NiAl (Pm-3m, #221), under a constant hydrostatic pressure of 8 GPa, in tension along [111], other stresses relaxed, stress and strain counted from the hydrostatic state / PBEsol (remark: past the first instability in r2SCAN) / true stress at 30% elongation: 27.9 GPa / true stress at 32.5% elongation: 27.4 GPa
SiC (F-43m, #216), in tension along [100], other stresses relaxed / PBEsol / true stress at 1% elongation: 3.25 GPa / true stress at 2.5% elongation: 8.28 GPa / true stress at 5% elongation: 17.1 GPa / true stress at 7.5% elongation: 26.1 GPa / true stress at 10% elongation: 35.3 GPa / true stress at 12.5% elongation: 44.4 GPa
Mo (Im-3m, #229), in tension along [110], other stresses relaxed / RPBE / true stress at 1% elongation: 2.71 GPa / true stress at 2.5% elongation: 6.69 GPa / true stress at 5% elongation: 12.9 GPa / true stress at 7.5% elongation: 18.4 GPa / true stress at 10% elongation: 22.8 GPa / true stress at 12.5% elongation: 26.4 GPa
GaN (P63mc, #186), wurtzite structure, under a constant hydrostatic tension of 2 GPa, in tension along [2-1-10], other stresses relaxed, stress and strain counted from the hydrostatic state / RPBE / true stress at 1% elongation: 2.58 GPa / true stress at 2.5% elongation: 6.16 GPa / true stress at 5% elongation: 11.7 GPa / true stress at 7.5% elongation: 16.5 GPa / true stress at 10% elongation: 20.5 GPa / true stress at 12.5% elongation: 23.8 GPa
AlN (P63mc, #186), ordered alloy with As on 1 of 8 N sites, wurtzite structure, neutral Al8N7As cell of symmetry P3m1, in tension along [0001], other stresses relaxed / RPBE / true stress at 10.6% elongation: 23.0 GPa / true stress at 10.9% elongation: 22.9 GPa
RuAl (Pm-3m), in uniaxial strain normal to (110), lateral lattice held / RPBE / true stress at 1.2% elongation: 3.91 GPa / true stress at 3% elongation: 9.16 GPa / true stress at 6% elongation: 16.4 GPa / true stress at 9% elongation: 21.9 GPa / true stress at 12% elongation: 26.1 GPa / true stress at 15% elongation: 29.1 GPa
TaN (P-6m2, #187), WC-type structure, in uniaxial strain normal to (0001), lateral lattice held / RPBE (remark: past the first instability in r2SCAN) / true stress at 15% elongation: 75.9 GPa / true stress at 18% elongation: 84.0 GPa / true stress at 21% elongation: 90.4 GPa / true stress at 24% elongation: 95.4 GPa / true stress at 27% elongation: 98.9 GPa / true stress at 30% elongation: 101.2 GPa
InP (F-43m, #216), in tension along [211], other stresses relaxed / r2SCAN / true stress at 15% elongation: 11.6 GPa / true stress at 17.5% elongation: 12.5 GPa / true stress at 20% elongation: 12.7 GPa / true stress at 21.2% elongation: 12.6 GPa / true stress at 22.5% elongation: 12.0 GPa